Simulation summary

Within PBE0-D3(BJ)/SMD//B3LYP-D4, the aqueous cleavage of the Si-O bond of SiH2(SiH3)-OH (a cluster model of silicon) by water (helped by H3PO4) (plus 3 explicit H2O, etchant conc. 1 M, proceeding associatively) (remark: this method missed its lab check; the change with temperature is unreliable) is found to have a per-bond log10 TST rate (rate in s⁻¹) for 1 M etchant at T = 80 °C of 2.3 and a per-bond log10 TST rate (rate in s⁻¹) for 1 M etchant at T = 160 °C of 2.6.

A Rh atom occupying a Si lattice site in 4H-SiC [P6_3mc] (4H polytype, charge -1, spin 1, on the hexagonal site of Si, about Cs symmetry, nucleus: C with 4 Si at 1.87 to 1.89 Å, 4.77 Å from the atom with the most spin, mean of 2 alike) was studied in r2SCAN on HSE06 geometries (remark: the ground state is unsure), where its Voronoi spin population of the atom equals 0.017 electrons.